Simulation summary

(100) face of bare copper, ordered monolayer of the sulfonic acid C4H10O3S (R-SO3H → RSO3* + ½ H2, R = butyl), 5.26 molecules per nm², 2 per cell by rev-vdW-DF2 (remark: this kind of calculation missed its lab check; such changes were mostly too negative) → work function shift relative to the uncoated surface -0.58 eV
bare AlN(10-10), ordered monolayer of the amine C6H7N (R-NH2 → RNH2*, R = phenyl), 2.59 molecules per nm², 2 per cell by BEEF-vdW on rev-vdW-DF2 geometries (remark: this kind of calculation missed its lab check; such changes were mostly too negative; protons moved, so the layer isn't quite the equation's product) → surface-dipole contribution to the work function change on coating (vacuum-level step, no band bending) -0.75 eV
pristine anatase TiO2(101), ordered monolayer of the thiol C6HF5S (R-SH → RS* + H*, R = pentafluorophenyl, H* on a surface anion), 2.07 molecules per nm², 2 per cell by r²SCAN+rVV10 on rev-vdW-DF2 geometries (remark: this kind of calculation missed its lab check; such changes were mostly too negative) → surface-dipole contribution to the work function change on coating (vacuum-level step, no band bending) 0.45 eV
(111) face of bare silver, ordered monolayer of the carboxylic acid C12H22O2 (R-COOH → RCOO* + ½ H2, R = undec-10-enyl), 4.63 molecules per nm², 1 per cell by optB88-vdW on rev-vdW-DF2 geometries (remark: this kind of calculation missed its lab check; such changes were mostly too negative; noisy by about 0.05 eV) → work function shift relative to the uncoated surface -0.14 eV
(111) face of bare aluminum, ordered monolayer of the amine C18H39N (R-NH2 → RNH2*, R = octadecyl), 3.63 molecules per nm², 1 per cell by rev-vdW-DF2 (remark: this kind of calculation missed its lab check; such changes were mostly too negative; a thicker slab binds a little more weakly) → work function shift relative to the uncoated surface -2.37 eV
(111) face of bare platinum, ordered monolayer of the amine C4H11N (R-NH2 → RNH2*, R = butyl), 3.75 molecules per nm², 1 per cell by rev-vdW-DF2 (remark: this kind of calculation missed its lab check; such changes were mostly too negative) → work function shift relative to the uncoated surface -3.16 eV
bare rutile SnO2(110), ordered monolayer of the alcohol C4H10O (R-OH → RO* + H*, R = butyl, H* on a surface anion), 4.66 molecules per nm², 2 per cell by optB88-vdW on rev-vdW-DF2 geometries (remark: this kind of calculation missed its lab check; sensitive to the slab's thickness; such changes were mostly too negative; protons moved, so the layer isn't quite the equation's product) → surface-dipole contribution to the work function change on coating (vacuum-level step, no band bending) -2.19 eV
(111) face of bare rhodium, ordered monolayer of the carboxylic acid C12H24O2 (R-COOH → RCOO* + ½ H2, R = undecyl), 5.36 molecules per nm², 1 per cell by optB88-vdW on rev-vdW-DF2 geometries (remark: this kind of calculation missed its lab check; such changes were mostly too negative; noisy by about 0.05 eV) → work function shift relative to the uncoated surface -1.71 eV
bare tetragonal SrTiO3(001), SrO-ended, ordered monolayer of the thiol C12H26S (R-SH → RS* + H*, R = dodecyl, H* on a surface anion), 3.3 molecules per nm², 1 per cell by r²SCAN+rVV10 on rev-vdW-DF2 geometries (remark: this kind of calculation missed its lab check; such changes were mostly too negative) → surface-dipole contribution to the work function change on coating (vacuum-level step, no band bending) 2.58 eV
clean (110) facet of RuO2, ordered monolayer of the amine C4H11N (R-NH2 → RNH2*, R = butyl), 2.55 molecules per nm², 1 per cell by optB88-vdW on rev-vdW-DF2 geometries (remark: this kind of calculation missed its lab check; r2SCAN+rVV10's magnetism here may be an artefact; such changes were mostly too negative; noisy by about 0.05 eV; without spin, though the layer may be magnetic) → work function shift relative to the uncoated surface -1.83 eV
Ta-terminated (0001) face of θ-TaN, ordered monolayer of the carboxylic acid C13H26O2 (R-COOH → RCOO* + ½ H2, R = dodecyl), 4.48 molecules per nm², 1 per cell by BEEF-vdW on rev-vdW-DF2 geometries (remark: this kind of calculation missed its lab check; such changes were mostly too negative; a carboxylate has bent over, and binds through its carbon too) → work function shift relative to the uncoated surface -2.26 eV
bare hexagonal La2O3(0001), ordered monolayer of the phosphonic acid C8H19O3P (R-PO(OH)2 → RPO3H* + H*, R = octyl, H* on a surface anion), 4.99 molecules per nm², 2 per cell by optB88-vdW on rev-vdW-DF2 geometries (remark: this kind of calculation missed its lab check; such changes were mostly too negative; protons moved, so the layer isn't quite the equation's product; includes a rearrangement of the surface) → surface-dipole contribution to the work function change on coating (vacuum-level step, no band bending) -0.12 eV